Computed values

InBrCl2 in P1, No. 1 by DFT-LDA -> calculated band gap 2.85 eV
RbCdIrBr5Cl in P1, No. 1 by HSE06 hybrid DFT -> calculated band gap 3.39 eV
BaPdInSn in R3m, No. 160 by TM -> calculated band gap 0.00 eV
PbBr2 in Fm-3m by revPBE0 -> calculated band gap 4.39 eV [experimental value: PbBr2 (Pnma): band gap = 4.23 eV (from exciton spectrum)]